Within ωB97X-D3(BJ), gaseous ZnFI (name: fluoroiodozinc) is found to have a zero point energy (ZPE) of 0.073 eV.
Within r2SCAN, Sn solute at the bcc Mo Σ5 (001) twist grain boundary (solute coverage of one atom per 0.99 nm²) (remark: only its sign was checked against measurements) is found to have a solute-induced change in the work of separation per solute atom in the Rice-Wang model, lowest-energy site on either fracture surface (negative = embrittling) of -2.01 eV and a work of separation with solute minus that without, per area (solute at the most stable site of either fracture surface) of -0.32 J/m2.
Within PBEsol on r2SCAN+rVV10 geometries, Ti dopant on the Zr site at the 180° (010) domain wall in orthorhombic Pca2_1 ZrO2 (tetragonal mode preserved across the wall, polar layers in registry, charge state 0, defect at (0, 0, 0) in the nonpolar parent cell, one defect per 54 Å² of wall, wall motion with O remaining inside its cation tetrahedron) (remark: not checked against measurements) is found to have a barrier to the wall stepping through the defect in the more favorable direction of 0.042 eV, an E_b (wall step through the defect, harder direction) of 0.087 eV, a maximum cumulative energy rise as the domain wall passes the defect, easier direction of 0.233 eV, an overall energy barrier for the domain wall to pass the defect, harder direction of 0.233 eV and an activation energy for motion of an equal area of pristine domain wall of 0.098 eV.
Within LAK on r2SCAN geometries, a Zn atom (bonded to 4 O at 1.97 to 2.11 Å) in amorphous oxide with a metal composition of In:Ga:Zn = 3:1:1 (defect-free, melt-quenched sample 3) (remark: such values missed their lab check; a learned potential made the glass) is found to have an electric quadrupole interaction constant C_Q(⁶⁷Zn) of 36.2 MHz.
The reaction HF(g) → F(surface) + 1/2 H2(g) on clean Cu(111) surface after uptake of 1.5 F atoms/nm² (0.66 nm² supercell) was studied in r2SCAN+rVV10 (remark: this method missed its lab check), where its coverage-averaged reaction energy, 0 → this coverage equals -0.38 eV.
Within r2SCAN+rVV10, tetragonal (P42/nmc) HfO2 with V on 6.25% of the cation sites and N on 3.12% of the anion sites (stress-free, one quasi-random Hf30V2O62N2 cell) is found to have an ECN of V of 4.0, a mean interatomic distance from V to its bonded neighbors of 1.783 angstrom, an ECN of Hf of 6.5, a mean interatomic distance from Hf to its bonded neighbors of 2.126 angstrom, an ECN of O of 3.1 and a mean interatomic distance from O to its bonded neighbors of 2.103 angstrom.
The reaction N-H* + HfCl4 → N-HfCl3* + HCl on θ-TaN(0001), with a full layer of NH in the places of the next N (surface cell area 0.89 nm²) was studied in r2SCAN+rVV10 (remark: its electronic state is in doubt), where its Bader charge of the reacting N atom at the transition state equals -1.60 e, its Bader charge of the reacting H atom at the transition state equals 0.41 e, its Bader charge of the reacting Hf atom at the transition state equals 2.49 e and its Bader charge of the reacting Cl atom at the transition state equals -0.54 e.
Within optB86b-vdW, a SnSe2 bilayer with antiparallel layers shifting laterally from AbC AcB to AbC BaC stacking order (bottom-up stacking notation, uppercase anions) (remark: the same calculation in r2SCAN+rVV10 missed its lab check; sensitive to the choice of valence shells) is found to have a shear domain-wall width w from the Frenkel-Kontorova (FK) model of 3.03 nm.
Within RPBE//rev-vdW-DF2, Ti(HN(CH3)2)(NH)(ad) → Ti(NH)(ad) + HN(CH3)2(ad) on TiN(100) (N/Ti termination) (remark: this method puts whole depositions too far uphill) is found to have a reaction energy with each species adsorbed separately of 0.67 eV.
Within BEEF-vdW on rescaled rev-vdW-DF2 geometries, near-surface C out-diffusion in Ir(111) (1.7 at./nm² of C, subsurface-to-surface migration between the most stable sites, starting depth up to 2.15 Å) is found to have a zero-point-exclusive overall barrier height of 0.34 eV.
Within rev-vdW-DF2, the band of the antisymmetric Ga-N stretch of NH bonded to three Ga (mixed with the skeletal bend at NH bonded to three Ga; skeletal bend at Ga bonded to four N; 11 modes per cell) on (NH2 + H)/GaN(10-10) at full coverage (one NH2 atop each surface Ga, one H atop each surface N) (1.0 nm² surface cell) (remark: not checked against measurements; less sure, as it couples to atoms that were held) is found to have an infrared band strength per cell for out-of-plane polarisation of 12 km/mol.
an isolated pair of neutral Ni and Cu atoms (lowest electronic state found, relative to the separate atoms) was studied in scalar-relativistic Hartree-Fock (remark: not checked against measurements), where its interaction energy at a separation of 0.25 Å equals 8549.0 eV, its interaction energy at a separation of 0.3 Å equals 5536.1 eV, its interaction energy at a separation of 0.35 Å equals 3792.6 eV, its interaction energy at a separation of 0.4 Å equals 2572.9 eV, its interaction energy at a separation of 0.45 Å equals 1755.8 eV and its interaction energy at a separation of 0.5 Å equals 1229.0 eV.
Within RPBE, substitutional Cu on Ni sites at the NiAl(110)/O-terminated α-quartz SiO2(0001) coincidence interface (solute coverage 1 atom per 1.74 nm², 15:8 coincidence cell, 30° rotation, SiO2 strained 2.9% and 0.8%) (remark: not checked against measurements; an idealized interface, with no sites tried inside the SiO2; the partner has distorted) is found to have a ΔE_seg for the lowest-energy segregation site, bulk NiAl substitutional reference (negative = attractive) of -0.98 eV.
Within r2SCAN+rVV10, SiHMe3 adsorbed on bare Si(100), with buckled dimers (p(2×2)) (undissociated, 0.85 molecules/nm²) is found to have a total Bader charge summed over the adsorbate atoms, net of nuclear charge of 0.00 e and an E_vac(after adsorption) − E_vac(before adsorption) of -1.01 eV.
An O atom (bonded to 4 In; 2.69 Å from the defect) at interstitial H (charge -1; as H on metal; nearest metals In at 1.8 Å, In at 2.7 Å, In at 2.7 Å, In at 3.1 Å and In at 3.1 Å) in amorphous oxide with a metal composition of In:Ga:Zn = 10:1:1 was studied in LAK on r2SCAN geometries (remark: such values missed their lab check; a learned potential made the glass; usually not the lowest form at this charge), where its oxygen-17 quadrupolar coupling C_Q equals 1.93 MHz.
the gas-phase reaction BF(OH)2 → BF(OH) + OH was studied in a collision-limit estimate on ωB97M(2)//PBE0-D3(BJ) (remark: not checked against measurements), where its log10(k∞,max/s⁻¹) at 200 °C equals -49.9, its log10(k∞,max/s⁻¹) at 300 °C equals -37.9 and its log10(k∞,max/s⁻¹) at 400 °C equals -29.6.